First-principles data

At the r2SCAN level, boron atom in an interstitial hole at the Σ5 (310)[001] symmetric tilt coincidence-site-lattice boundary in CsCl-structure RhAl (one solute atom per 0.84 nm²) (remark: not checked against measurements) shows a lowest segregation energy relative to an interstitial site in bulk RhAl (negative = favored) of -4.68 eV.
At the CCSD(T)-corrected RPA+rSE//r2SCAN+rVV10 level, AlMe2Cl adsorbed on diamond(111), with one H on each top C atom (coverage 1.14 per nm², intact) (remark: not checked against measurements; the cluster correction is less sure than usual; counts from the monomer, though the vapour can be largely dimers) shows an adsorption energy E_ads (negative = exothermic) of -0.37 eV.
At the r2SCAN+rVV10 level, a supported Ti_5 cluster on a single layer of MoS2 (lowest flat-lying form) shows a shortest intracluster Ti–Ti distance of 2.76 Å, a nearest-neighbor distance to a surface S atom of 2.25 Å, a net Bader charge of the cluster of 4.58 e, a Hirshfeld net spin population N↑ − N↓ of the cluster of 0.0 Bohr magnetons and a cluster–support adhesion energy, E_adh (gas-phase cluster fixed in the adsorbed geometry as reference, positive for binding) of 10.60 eV.
At the r2SCAN-D4//ωB97X-D3(BJ) level, the gas-phase dissociative ionization e⁻ + C6F14 → n-C3F7⁺ + n-C3F7 + 2 e⁻ (parent molecule: perfluorohexane) shows a reaction threshold energy from thermochemistry at 0 K of 12.44 eV.
According to rev-vdW-DF2//r2SCAN+rVV10, the reaction SiH2Cl* → SiH2* + Cl* (decomposition of an adsorbed fragment; the group's Cl moves to a surface Ge atom that is bonded to its site, and its Si atom bonds to a surface Ge atom that is bonded to its site) at neighbouring atoms of two dimers in one row (Ge-SiH2Cl and Ge-Cl) on otherwise bare Ge(001)-(2×1) (2.56 nm² cell) (remark: not checked against measurements) has a reaction energy ΔE of 0.19 eV and a reaction energy to the product, at the best site found of 0.10 eV.
According to ωB97M(2)//PBE0-D3(BJ), the gas-phase reaction GaCl(NH2)2 → Ga(NH2)2 + Cl (remark: not checked against measurements) has a bond dissociation enthalpy (BDE) at 298 K of 444.3 kJ/mol.
According to r2SCAN, Sb substituting for Si at the coincidence interface of tetragonal WSi2(110) with Si-terminated 3C-SiC(111) (one solute atom per 0.71 nm², matched at 4:9 surface cells, rotated by 0.2°, SiC strained by -1.7% and -2.5%) (remark: this method missed its lab check; an idealized interface, with no sites tried inside the SiC) has a Rice-Wang change in work of separation per solute atom, solute on the WSi2 fracture surface (negative if embrittling) of -1.40 eV and a change in work of separation per unit area, solute on the WSi2 fracture surface of -0.32 J/m2.
At the r2SCAN + one-dimensional multiphonon theory with HSE06 coupling level, an interstitial C atom in monoclinic hafnium dioxide (net spin 1 μB at charge -1 and 0 μB at charge -2, in a metastable form at charge -1) (remark: one charge is never the lowest (negative U); depends on where the coupling is taken; such values missed their lab check badly, and real capture can be far faster) shows an electron trapping cross-section at room temperature, direct multiphonon mechanism, trap charge -1 before capture of 1.6e-18 cm².
According to rev-vdW-DF2, Ru(CH2CHCH2)2(ads) on Ru(0001) has a net Bader charge of the adsorbate of -0.56 e, an adsorbate-induced work function change, one adsorbate per 1.02 nm² of -1.18 eV and a wavenumber of the stiffest harmonic adsorbate mode of 3062 1/cm.
According to r2SCAN, a Ti atom occupying a Ga lattice site in zinc-blende gallium(III) arsenide [No. 216] (remark: the spin is unsure) has a number of unpaired electrons (q = +1) of 0.0, a number of unpaired electrons (q = 0) of 1, a number of unpaired electrons (q = -1) of 2, a Ti local moment for q = 0 (PAW sphere) of 0.87 Bohr magnetons and a Ti local moment for q = -1 (PAW sphere) of 1.41 Bohr magnetons.
At the transition-state theory on rev-vdW-DF2//r2SCAN+rVV10 level, the reaction P(SiH3)3(g) → P(SiH3)2* + SiH3* (dissociative adsorption) at the two atoms of one dimer (bare Si and bare Si) on otherwise H-saturated Si(001)(2×1) (2.36 nm² cell) (remark: r2SCAN+rVV10 missed its lab check on barriers) shows a log rate (base 10, s⁻¹ per free site) with the gas at 1 Torr as the initial state, at 1000 °C of 4.2, a log10 k (s⁻¹) for barrier crossing from the adsorbed state, 400 °C of 10.8, a log10 k (s⁻¹) for barrier crossing from the adsorbed state, 600 °C of 11.2, a log10 k (s⁻¹) for barrier crossing from the adsorbed state, 800 °C of 11.5 and a log10 k (s⁻¹) for barrier crossing from the adsorbed state, 1000 °C of 11.7.
According to r2SCAN on r2SCAN+rVV10 geometries, the reaction Si-Si + HCl → Si-Cl + H-Si of one molecule with one Si-Si bond in amorphous hydrogenated silicon carbide (a-SiC:H) containing 42 at.% hydrogen (Si40C44H60 model) (at one 2.4 Å bond picked for a low transition state, with the attacked Si bonded to 3 C and 1 Si, and the leaving Si to 3 C and 1 Si at angles of 96°, 101° and 118° to the bond) (remark: not checked against measurements; the glass is a bond-switching model) has an E(pre-reaction complex) − E(empty glass) − E(free molecule) of -0.03 eV.
According to r2SCAN+rVV10//rev-vdW-DF2, the H-transfer step from adsorbed SiHF to the Ir(211) surface, SiHF* → SiF* + H* (remark: not checked against measurements) has a reaction energy at infinite separation of the adsorbed species of -1.93 eV.
According to DLPNO-CCSD(T)/CBS//B3LYP-D4 plus ωB97M-V/SMD solvation with no outer waters and a literature proton hydration energy, the solution-phase equilibrium [Pb(C3H4N2)(H2O)4]²⁺ ⇌ [Pb(C3H4N2)(OH)(H2O)2]⁺ + H⁺ + H2O (solvent: water) (ligand, in any protonation state: pyrazole) (remark: the same calculation in ωB97M-V/SMD missed its lab check; the method's mean absolute error on like measurements is 4.4 log units) has a dissociation constant (pKa, 25 °C) of 3.9.
According to PBE0-D3(BJ)//ωB97X-D3(BJ), the gas-phase dissociative electron attachment e⁻ + CoF(NH2) → Co(NH2)⁻ + F (remark: not checked against measurements) has a reaction threshold energy from thermochemistry at 0 K of 4.42 eV.
At the transition-state theory on ωB97M-V//r2SCAN+rVV10 level, the reaction O-H* + HfCp(OMe)3 → O-Hf(OMe)3* + CpH (HfCp(OMe)3 = (cyclopentadienyl)trimethoxohafnium) on m-ZrO2(-111) hydroxylated with 4.5 bridging OH nm⁻² (1.33 nm² cell, gas at 10 Pa) (remark: r2SCAN+rVV10 missed its lab check on sticking probabilities) shows a log10 of the reverse rate constant in s⁻¹ at 250 °C of 4.3 and a lg of the reactive collision probability at the surface at 250 °C of 0.0.
According to HSE06//r2SCAN+rVV10, the reaction HF(g) → HF(surface, split or whole) on (10-10)-oriented wurtzite ZnO with 6.0 HF/nm² adsorbed on a previously adsorbate-free surface (1.34 nm² cell) (remark: not checked against measurements; a rebuilt layer, which a real surface needn't reach) has a coverage-averaged reaction energy, 0 → this coverage of -1.39 eV and an average reaction energy from 4.5 per nm² to this coverage of -1.13 eV.
At the B2GP-PLYP-D3(BJ)//ωB97X-D3(BJ) level, the gas-phase dissociative ionization e⁻ + In(EtCp)Me2 → InMe2 + EtCp⁺ + 2 e⁻ (remark: not checked against measurements; a ground state's spin is unsure) shows a reaction threshold energy from thermochemistry at 0 K of 10.48 eV.
At the PBEsol level, Fe on C's site in 4H-SiC [P63mc] (4H polytype, quasi-cubic (k) C site, neutral, Fe relaxed off the site, like an interstitial beside a vacancy) (remark: from a small supercell, whose images affect the defect strongly) shows a 4th shortest Fe···Si contact distance among Si atoms adjacent to Fe or to its initial position of 2.83 Å and a k_stretch(Fe–Si) for the 4th closest Si to Fe among those adjacent to it or to its initial site of -3.3 eV/Å².
At the r2SCAN+rVV10 level, the reaction O-H* + Mo(NtBu)2(NMe2)2 → O-Mo(NtBu)(NHtBu)(NMe2)2* (Mo(NtBu)2(NMe2)2 = bis(tert-butylimido)bis(dimethylamido)molybdenum) on a-Al2O3 slab with 7.2 surface OH per nm² (2.22 nm² cell) (remark: one patch of a glass that a learned potential made; the slab has a lower form) shows a dTS(H–N) of the bond formed in the reaction of 1.29 Å, a dTS(Mo–O) of the bond formed in the reaction of 2.07 Å, a dTS(O–H) of the bond cleaved in the reaction of 1.18 Å and a minimum possible magnitude of the transition state's imaginary frequency of 239 1/cm.
At the optB88-vdW//r2SCAN+rVV10 level, the reaction MoOCl4 → MoOCl3* + Cl* on clean TiN(100) (1.16 nm² cell) (remark: r2SCAN+rVV10 missed its lab check on barriers; other bonds change too; the adsorbed molecule has a nearly broken bond) shows a barrier height measured from the adsorbed state of 0.55 eV.
According to HSE06, Ge on Zn's site in zinc-blende ZnS [F-43m] (in its lowest form at each charge) (remark: not checked against measurements) has a one third of the trace of the isotropic elastic dipole tensor, Tr(P)/3, in the 0 charge state (positive if the defect expands the lattice) of 6.7 eV.
According to transition-state theory with Eckart tunneling on r2SCAN-D4//ωB97X-D3(BJ), the ligand redistribution GaF3(g) + SiH2Cl2(g) → GaClF2(g) + SiH2ClF(g) (remark: not checked against measurements; overstated, as the saddle lies below the reactants) has a log10 of the high-pressure-limit rate constant (cm³ molecule⁻¹ s⁻¹) at 100 °C of -9.8, a log10 of the high-pressure-limit rate constant (cm³ molecule⁻¹ s⁻¹) at 200 °C of -10.5, a log10 of the high-pressure-limit rate constant (cm³ molecule⁻¹ s⁻¹) at 300 °C of -11.1 and a log10 of the high-pressure-limit rate constant (cm³ molecule⁻¹ s⁻¹) at 400 °C of -11.5.
At the harmonic transition-state theory on rev-vdW-DF2 level, C2H4* → CH2CH* + H* on Rh(111) precovered with 4.0 C/nm² (1.01 nm² cell) (remark: this method missed its lab check on clean surfaces' barriers) shows a log10 of the rate constant of the forward reaction in s⁻¹ at 200 °C of 7.7, a log10 of the rate constant of the forward reaction in s⁻¹ at 300 °C of 8.5, a log10 of the rate constant of the forward reaction in s⁻¹ at 400 °C of 9.1 and a 300 °C reverse rate constant per site at unit coverages, log10(k/s⁻¹) of 9.4.